Computed values

With PBEsol+D3(BJ), we obtain for monoclinic ZnCd₃S₄ (Pm) a hole conductivity effective mass (directional harmonic mean) of 0.348 m_e.
With DFT-r2SCAN, we obtain for CoPtF6 (P-31c) (remark: doubtful) a hole conductivity effective mass (directional harmonic mean) of 6.115 m_e.